Within TASK, an O vacancy with added 2 H near the interface of Al2O3 on cation-terminated In0.5Ga0.5As(001) (0.1 Å into the In0.5Ga0.5As from interface 1, the upper cation-terminated (001) face of In0.5Ga0.5As against Al2O3) (remark: one site in one model; a metastable level in HSE06; the passivant doesn't stay bonded at the defect; the same calculation in HSE06 missed its lab check) is found to have a trap energy E$_{T}$ − E$_{V}$ for the +4/+3 transition, with respect to the In$_{0.5}$Ga$_{0.5}$As valence band of 0.10 eV.